Within r2SCAN+rVV10, the ligand transfer F* + Al(CH3)3 → CH3* + AlF(CH3)2, which hands CH3 to a top Al atom (originally bonded to 6 F) on α-AlF3(01-12) at its sixfold site (1.92 nm² cell) is found to have a bond length of the newly formed C–Al bond in the product state of 1.95 angstrom.